{"formula": "C15H26O3S", "sg": "P1", "xc": "r2SCAN+rVV10 shifted to the HSE06 gap", "refractive index at 589 nm for light polarized at 8° to a": 1.63, "n(589 nm) at 18° from c": 1.65, "589 nm refractive index along an indicatrix axis inclined at 39° to b": 1.67}
{"formula": "TiMnRhSn", "sg": "F-43m", "xc": "r2SCAN", "volume per atom [Å³ per atom]": 15.8}
{"formula": "Rh4Pt5Cu", "sg": "P4/mmm", "xc": "r2SCAN", "volume-normalized absorption cross section of a small nanosphere in water (400–700 nm) [μm²/μm³]": 9.4, "volume-normalized absorption cross section of a small nanosphere in water (700–1350 nm) [μm²/μm³]": 1.8}
{"formula": "Cs2Mg3Te4", "sg": "Ibam", "xc": "r2SCAN+rVV10", "ΔEf [eV per atom]": -1.23}
{"formula": "LaTaNbRu2", "sg": "I-4m2", "xc": "r2SCAN", "DOS(EF) [per eV per atom]": 0.73}
{"formula": "Ti3Mn3Ge2Si", "sg": "P-62m", "xc": "r2SCAN", "remark": "metallic, and in good metals electrons carry most of the heat", "Pugh's ratio B/G": 1.43, "longitudinal sound velocity [km/s]": 6.21, "transverse acoustic velocity [km/s]": 3.73, "Debye sound velocity vD [km/s]": 4.13, "Debye characteristic temperature [K]": 500, "minimal lattice thermal conductivity (k_min) [W/(m K)]": 1.3}
{"formula": "RbGdCuTe3", "sg": "Cmcm", "xc": "r2SCAN+rVV10", "density of states at the Fermi level with spin-orbit coupling [per eV per atom]": 0.56}
{"formula": "CaCoSn3", "sg": "I4mm", "xc": "r2SCAN", "Co 3d electron count per atom (filled states)": 8.1, "occupied Co 3d band centre relative to EF [eV]": -1.44, "Sn 5s electron count per atom (filled states)": 1.6, "occupied Sn 5s band centre relative to EF [eV]": -7.27, "Sn 5p electron count per atom (filled states)": 2.9, "occupied Sn 5p band centre relative to EF [eV]": -2.96}
{"formula": "Y2MgRh3", "sg": "P-3m1", "xc": "r2SCAN", "unscreened Drude plasma frequency ħω_p [eV]": 4.41, "minimum unscreened plasma energy over polarizations [eV]": 4.18, "energy of the lowest-lying plasmon [eV]": 12.01, "Q_LSP (−ε′/ε″) at 633 nm": 0.56, "solar-weighted absorptance of an optically thick sample [%]": 39, "T_vis of a 10 nm film [%]": 38}
{"formula": "ZnV2Cl6", "sg": "C2/m", "xc": "r2SCAN+U+rVV10 shifted to the HSE06 gap", "refractive index at 589 nm for light polarized at 30° to a": 1.87, "589 nm refractive index along an indicatrix axis inclined at 9° to b": 1.95, "n(589 nm) at 46° from c": 1.96}
{"formula": "CsYVS4", "sg": "P21/m", "xc": "r2SCAN+rVV10", "main component Vzz of the EFG tensor at Cs [×10²¹ V/m²]": -6.44, "electric field gradient asymmetry η at the cesium nucleus": 0.59, "magnitude of the Cs quadrupole coupling constant [MHz]": 0.534, "frequency of the uppermost Cs NQR line [MHz]": 0.110, "main component Vzz of the EFG tensor at Y [×10²¹ V/m²]": -6.06, "electric field gradient asymmetry η at the yttrium nucleus": 0.94}
{"formula": "BaYSi2", "sg": "Cmcm", "xc": "r2SCAN", "Drude plasma energy ħΩ_p [eV]": 1.38, "√⟨v_F²⟩ [×10⁵ m/s]": 4.14, "ρλ [×10⁻¹⁶ Ω m²]": 114, "min. plasma freq. [eV]": 1.25, "maximum Drude plasma frequency [eV]": 1.53, "ρλ along the most favorable axis [×10⁻¹⁶ Ω m²]": 99.8}